First-principles data

| Compound | Case | Functional | Remark | E_ads of the unreacted molecule (negative = bound) [eV] | Energy of the product relative to the separated reactants [eV] |
|---|---|---|---|---|---|
| otherwise H-terminated Si(110) | reaction PH3(g) → PH2* + H* (dissociative adsorption) at two top atoms that surface each other across a trough (bare Si and bare Si), 1.25 nm² cell | ωB97M-V//r2SCAN+rVV10 | not checked against measurements | -1.21 | -2.87 |